Computed values

Calculations on the (100) facet of ScAlGe [C2/m] (8.2 Å film) with GGA-PBEsol yield a DOS within ~0.2 eV of E_F of 0.521 states/eV per atom. With r2SCAN+rVV10, we obtain for the (001) facet of rocksalt TaC [Fm-3m] (8.9 Å film) a DOS within ~0.2 eV of E_F of 0.276 states/eV per atom. With optPBE-vdW, we obtain for the (100) facet of Ti2NiAl [I4/mmm] (8.2 Å film) a DOS within ~0.2 eV of E_F of 1.027 states/eV per atom. With r2SCAN+SOC, we obtain for the (001) facet of Ba3Sr [Cmcm] (10.3 Å film) a DOS within ~0.2 eV of E_F of 1.274 states/eV per atom. With LDA, we obtain for Hf8Sn [I4/mmm] a DOS within ~0.2 eV of E_F of 1.058 states/eV per atom. Calculations on the (001) facet of Ba2GaSe [Cmcm] (9.1 Å film) with GGA-PBEsol yield a DOS within ~0.2 eV of E_F of 0.528 states/eV per atom. With r²SCAN, we obtain for the (11-20) facet of EuPdP [P6_3/mmc] (8.2 Å film) a DOS within ~0.2 eV of E_F of 1.434 states/eV per atom, a spin polarization P close to the Fermi level of 65.67 % and a maximum spin magnetic moment on a single atom of 6.769 Bohr magnetons. Calculations on a (100) film of V5Mo2 (about 9 Å thick ({332} on the underlying cubic axes), with Ta for the outermost V) with HSE06 yield a DOS within ~0.2 eV of E_F of 0.577 states/eV per atom. With HISS, we obtain for the (001) surface of Mg2YGa4 [C2/c] (8.7 Å film) a DOS within ~0.2 eV of E_F of 0.447 states/eV per atom. Calculations on the (11-20) facet of Nb3TiC2Ge2 [P3m1] (4.7 Å film) with r2SCAN+SOC yield a DOS within ~0.2 eV of E_F of 0.401 states/eV per atom. Calculations on the (001) facet of Cr2ZrS4 [C2/m] (5.4 Å film) with LDA+SOC yield a DOS within ~0.2 eV of E_F of 0.725 states/eV per atom, a maximum spin magnetic moment on a single atom of 1.404 Bohr magnetons and a magnitude of the largest atomic orbital magnetic moment of 0.005 Bohr magnetons. Calculations on the (10-10) facet of Pt2Ga2Al [P-3m1] (11.0 Å film) with MS-PBEl yield a DOS within ~0.2 eV of E_F of 0.322 states/eV per atom. Calculations on the (11-20) surface of La2Y3 [R-3m] (5.4 Å film) with r²SCAN yield a DOS within ~0.2 eV of E_F of 1.665 states/eV per atom. Calculations on the (11-20) facet of Ir3Co [R-3m] (5.4 Å film) with BEEF-vdW yield a DOS within ~0.2 eV of E_F of 1.395 states/eV per atom, a spin polarization P close to the Fermi level of 0.20 % and a maximum spin magnetic moment on a single atom of 1.796 Bohr magnetons. With HSE06, we obtain for the (100) facet of TiTa [P4/nmm] (4.9 Å film) a DOS within ~0.2 eV of E_F of 0.910 states/eV per atom. With r2SCAN+rVV10, we obtain for a (001) film of Ta3GeSi5 (about 13 Å thick ({0001} on the underlying hexagonal axes), with Ga for the outermost Si) a DOS within ~0.2 eV of E_F of 0.419 states/eV per atom.